Simulation summary

Calculations on KAgF3 [Pm-3m] with PBEsol yield a density of states within about 0.4 eV of the Fermi level of 0.263 states/eV per atom.

With r2SCAN, we obtain for rhombohedral P6 Sc8 Zr1 [R-3, no. 148] (P = 1.5 GPa) a density of states within about 0.4 eV of the Fermi level of 0.442 states/eV per atom, a shear modulus (Hill average) of 48.40 GPa, a Young's modulus (Hill average) of 120.6 GPa, an elastic constant C11 of 155.4 GPa, an elastic constant C12 of 59.10 GPa and an elastic constant C13 of 53.38 GPa.

With SCAN+rVV10, we obtain for rhombohedral Dy1 Po1 [R-3m, no. 166] a density of states within about 0.4 eV of the Fermi level of 1.114 states/eV per atom and a largest spin moment on one atom of 4.363 μB.

Calculations on monoclinic Mo1 Se1 Te1 [Pm, no. 6] (ε_biax = -1% in the (001) plane) with optB88-vdW yield a density of states within about 0.4 eV of the Fermi level of 0.317 states/eV per atom.